Simulation summary

[r2SCAN+U shifted to the HSE06 gap] CuCoO3 (No. 148): index of refraction at 589 nm for light polarized perpendicular to the c-axis = 4.08, refractive index nc at 589 nm = 4.29
[r2SCAN shifted to the HSE06 gap] BaNbO2(AsO4) (No. 14): RI at 589 nm (24° from the c axis) = 1.83, refractive index for 589 nm light polarised at an angle of 26° to the a-axis = 1.89, refractive index for 589 nm light polarised parallel to the b-axis = 1.92
[r2SCAN+rVV10 shifted to the HSE06 gap] C8H12CuN2O8S2 (No. 14): RI at 589 nm (24° from the c axis) = 1.59, refractive index for 589 nm light polarised parallel to the b-axis = 1.77, refractive index for 589 nm light polarised at an angle of 30° to the a-axis = 1.84
[r2SCAN+rVV10 shifted to the HSE06 gap] Tl2CrZr2Se6 (No. 12): refractive index for 589 nm light polarised at an angle of 8° to the a-axis = 2.75, refractive index for 589 nm light polarised parallel to the b-axis = 3.18, refractive index at 589 nm approximately along c* = 3.19
[r2SCAN+rVV10 shifted to the HSE06 gap] NdBrCl2 (No. 11): refractive index for 589 nm light polarised at an angle of 3° to the a-axis = 2.00, refractive index at 589 nm approximately along c* = 2.04, refractive index for 589 nm light polarised parallel to the b-axis = 2.06
[r2SCAN+rVV10 shifted to the HSE06 gap] KGdGeSe4 (No. 4): n(589 nm, E ⊥ ab) = 2.46, refractive index for 589 nm light polarised parallel to the b-axis = 2.64, RI at 589 nm (along a) = 2.66
[r2SCAN+rVV10 shifted to the HSE06 gap] C16H14BrCuN2O (No. 2): index of refraction at 32° to the b-axis for a wavelength of 589 nm = 1.70, refractive index for 589 nm light polarised at an angle of 58° to the a-axis = 2.13, RI at 589 nm (27° from the c axis) = 3.43
[r2SCAN shifted to the HSE06 gap] Li3Ge3P7 (No. 11): n(589 nm, E ⊥ ab) = 3.18, RI at 589 nm (along a) = 3.54, refractive index for 589 nm light polarised parallel to the b-axis = 3.57
[r2SCAN shifted to the HSE06 gap] Cs4TeO5 (I4): index of refraction at 589 nm for light polarized perpendicular to the c-axis = 1.81, refractive index nc at 589 nm = 1.73
[r2SCAN+U+rVV10 shifted to the HSE06 gap] Tl2VBr6 (C2/m): RI at 589 nm (4° from the c axis) = 2.33, n (λ = 589 nm, E nearly ⊥ bc) = 2.43, refractive index for 589 nm light polarised parallel to the b-axis = 2.48
[r2SCAN+rVV10 shifted to the HSE06 gap] TlPu2I6 (P-31m): index of refraction at 589 nm for light polarized perpendicular to the c-axis = 2.27, refractive index nc at 589 nm = 2.34
[r2SCAN+rVV10 shifted to the HSE06 gap] C20H14O2S2 (C2/c): RI at 589 nm (6° from the c axis) = 1.68, n (λ = 589 nm, E nearly ⊥ bc) = 2.19, refractive index for 589 nm light polarised parallel to the b-axis = 2.44
[r2SCAN+rVV10 shifted to the HSE06 gap] Rb2SiSeS2 (No. 12): refractive index for 589 nm light polarised parallel to the b-axis = 1.91, refractive index at 589 nm normal to the bc plane = 2.01, refractive index nc at 589 nm = 2.06
[r2SCAN+U shifted to the HSE06 gap] Ra2NiTe3O12 (No. 166): index of refraction at 589 nm for light polarized perpendicular to the c-axis = 1.95, refractive index nc at 589 nm = 2.02
[r2SCAN+rVV10 shifted to the HSE06 gap] C3H3KN10O2 (No. 2): refractive index for 589 nm light polarised at an angle of 53° to the a-axis = 1.46, index of refraction at 19° to the b-axis for a wavelength of 589 nm = 1.85, RI at 589 nm (22° from the c axis) = 2.15
[r2SCAN+U shifted to the HSE06 gap] Sr2InMoO6 (I4/mmm): index of refraction at 589 nm for light polarized perpendicular to the c-axis = 2.14, refractive index nc at 589 nm = 2.25
[r2SCAN shifted to the HSE06 gap] NiInPaS3 (Cmcm): RI at 589 nm (along a) = 3.66, refractive index for 589 nm light polarised parallel to the b-axis = 3.27, refractive index nc at 589 nm = 4.48
[r2SCAN shifted to the HSE06 gap+SOC] CsRbPb2Sb2 (P3m1): index of refraction at 589 nm for light polarized perpendicular to the c-axis = 3.96, refractive index nc at 589 nm = 2.98
[r2SCAN shifted to the HSE06 gap] CeCdPN (R-3m): index of refraction at 589 nm for light polarized perpendicular to the c-axis = 4.53, refractive index nc at 589 nm = 5.16
[r2SCAN shifted to the HSE06 gap] LaAgMo2O8 (No. 82): index of refraction at 589 nm for light polarized perpendicular to the c-axis = 2.24, refractive index nc at 589 nm = 2.17
[r2SCAN shifted to the HSE06 gap] BeZnSi2P4 (No. 82): index of refraction at 589 nm for light polarized perpendicular to the c-axis = 3.22, refractive index nc at 589 nm = 3.25
[r2SCAN shifted to the HSE06 gap] Rb2TlAsF6 (No. 146): index of refraction at 589 nm for light polarized perpendicular to the c-axis = 1.66, refractive index nc at 589 nm = 1.63
[r2SCAN shifted to the HSE06 gap] Na2CuF6 (No. 14): refractive index for 589 nm light polarised at an angle of 12° to the a-axis = 1.78, refractive index for 589 nm light polarised parallel to the b-axis = 1.82, RI at 589 nm (19° from the c axis) = 1.94
[r2SCAN shifted to the HSE06 gap] NaAg2HCl4 (No. 42): RI at 589 nm (along a) = 1.94, refractive index for 589 nm light polarised parallel to the b-axis = 1.77, refractive index nc at 589 nm = 1.86
[r2SCAN+rVV10 shifted to the HSE06 gap] KCeGeS4 (No. 4): refractive index at 589 nm approximately along c* = 2.05, refractive index for 589 nm light polarised parallel to the b-axis = 2.10, refractive index for 589 nm light polarised at an angle of 4° to the a-axis = 2.14
[r2SCAN+U+rVV10 shifted to the HSE06 gap] Fe2TcCl8 (No. 12): RI at 589 nm (43° from the c axis) = 1.53, refractive index for 589 nm light polarised parallel to the b-axis = 2.07, refractive index for 589 nm light polarised at an angle of 42° to the a-axis = 2.35
[r2SCAN+rVV10 shifted to the HSE06 gap] Ni2PtS6 (No. 12): refractive index for 589 nm light polarised at an angle of 16° to the a-axis = 3.01, refractive index for 589 nm light polarised parallel to the b-axis = 4.62, RI at 589 nm (40° from the c axis) = 4.78
[r2SCAN+rVV10 shifted to the HSE06 gap] PrOI (No. 129): index of refraction at 589 nm for light polarized perpendicular to the c-axis = 2.22, refractive index nc at 589 nm = 2.11
[r2SCAN+rVV10 shifted to the HSE06 gap] Rb2MoO2S2 (No. 15): n (λ = 589 nm, E nearly ⊥ bc) = 1.96, refractive index for 589 nm light polarised parallel to the b-axis = 2.13, RI at 589 nm (4° from the c axis) = 2.41
[r2SCAN shifted to the HSE06 gap] Ba2Ag2CuZnF14 (No. 15): index of refraction at 9° to the b-axis for a wavelength of 589 nm = 1.87, refractive index for 589 nm light polarised at an angle of 32° to the a-axis = 2.00, RI at 589 nm (33° from the c axis) = 2.13
[r2SCAN+rVV10 shifted to the HSE06 gap] C20H13NO2 (No. 4): refractive index for 589 nm light polarised parallel to the b-axis = 1.73, n (λ = 589 nm, E nearly ⊥ bc) = 2.05, RI at 589 nm (6° from the c axis) = 2.43
[r2SCAN+rVV10 shifted to the HSE06 gap] C2H3ClOS (No. 62): RI at 589 nm (along a) = 1.89, refractive index for 589 nm light polarised parallel to the b-axis = 1.56, refractive index nc at 589 nm = 1.87